{"formula": "amorphous InGaZnO4 cooled from the melt at 270 K/ps", "case": "O atom (bonded to 3 In and 1 Ga; 3.53 Å from the defect) at an O vacancy (charge 0; the missing O was bonded to 1 In, 1 Ga and 1 Zn; nearest metals Zn at 1.3 Å, Ga at 2.0 Å, In at 2.4 Å, Ga at 3.2 Å and Ga at 3.5 Å)", "xc": "r2SCAN meta-GGA", "remark": "not checked against measurements; a learned potential made the glass; with the core hole its sign may differ", "O 1s BE shift (initial state only) vs. mean O BE of the defect-free film [eV]": 0.06, "initial-state ΔBE(O 1s) vs. the same atom without the defect [eV]": 0.04}